{"formula": "anti-NiAs-type chromium(I) hydride", "xc": "SCAN", "formation enthalpy [eV per atom]": 0.05, "experiment": "formation enthalpy = -6 kJ/mol (298 to 423 K)"}